Calculated properties

| formula | system | functional | remark | ionization energy [eV] |
|---|---|---|---|---|
| ordered In0.75Ga0.25Te | atomically thin sheet, constrained to the In3GaSe4 lattice | DFT (PBEsol) | doubtful | 4.6 |
| YTe2I2 | atomically thin sheet | hybrid DFT (HSE06) | - | 6.1 |
| MoWS4 | sheet, +1.5% uniaxial strain in its plane, at right angles to a shortest lattice vector | HSEsol | - | 6.3 |
| ScSbI6 | sheet | hybrid DFT (HSE06) | - | 6.5 |
| GaGe2SbS5 | atomically thin sheet | DFT (r2SCAN) | doubtful | 5.6 |
| InSb3Se3Te3 | atomically thin sheet, constrained to the BiSb3Se3Te3 lattice | rVV10 | doubtful | 5.4 |
| SnGeS2Se2 | atomically thin sheet | HSE06@PBE | - | 6.3 |
| WSSe | atomically thin sheet, strained -1% along both in-plane axes | PBE+SOC | doubtful | 4.8 |
| BiSbTe3 | atomically thin sheet | DFT (PBEsol) | - | 5.1 |
| GeSe | atomically thin sheet | hybrid DFT (HSE06) | - | 4.4 |
| WSeTe | atomically thin sheet, strained +3% along both in-plane axes | DFT (PBE) | doubtful | 4.6 |
| Zn2PI | sheet | DFT (PBE) | doubtful | 4.4 |
| SnBiSbTe4 | sheet, +2% uniaxial strain in its plane, at right angles to a shortest lattice vector | DFT (PBE) | - | 5.1 |
| ZrSnS4 | atomically thin sheet | HSE06@PBE | - | 7.2 |
| Na2H6SnS6 | atomically thin sheet | DFT (r2SCAN) | - | 5.9 |
| Ge3Si3P4As2 | atomically thin sheet, strained +4% along both in-plane axes | HSE06@PBE | doubtful | 5.9 |
| GaSe | sheet | HSE06+D3(BJ) | - | 6.3 |
| PI3 | sheet | hybrid DFT (HSE06) | - | 6.5 |
| SnGeSe4 | sheet, -1.2% biaxial strain in its plane | DFT (PBE) | - | 5.7 |
| GeBiSbTe4 | atomically thin sheet, uniaxial Δa/a0 = +3%, with a the shortest lattice vector | hybrid DFT (HSE06) | doubtful | 5.5 |
| BiScSe2Te | atomically thin sheet | DFT (PBE) | - | 5.9 |
| SbVC2 | atomically thin sheet, strained -1.2% along both in-plane axes | hybrid DFT (HSE06) | doubtful | 6.4 |
| ordered Sn0.5Ge0.5Se | atomically thin sheet, +3.2% in-plane uniaxial strain perpendicular to the shortest lattice vector, other dimensions fixed | DFT (PBEsol) | doubtful | 4.3 |
| SnSSe | sheet | DFT (PBE) | - | 6.1 |
| WS2 | atomically thin sheet | DFT (r2SCAN) | - | 5.9 |
| TiPtSe2Te2 | atomically thin sheet, uniaxial Δa/a0 = +4%, with a the shortest lattice vector | DFT-LDA | doubtful | 4.6 |
| ZrS3 | atomically thin sheet | HSEsol | - | 6.6 |
| BiScS3 | sheet | DFT (PBEsol) | - | 6.5 |
| Ti4N4Cl3Br | atomically thin sheet | DFT (PBEsol) | doubtful | 6.5 |
| HfSe2 | atomically thin sheet | RPBE | - | 5.6 |
| TiSnS4 | atomically thin sheet, strained +1.2% along both in-plane axes | DFT (r2SCAN) | - | 6.9 |
| SnO2 | atomically thin sheet, uniaxial strain of +2% in the sheet plane, transverse to the shortest primitive vector | DFT (PBE) | - | 8.3 |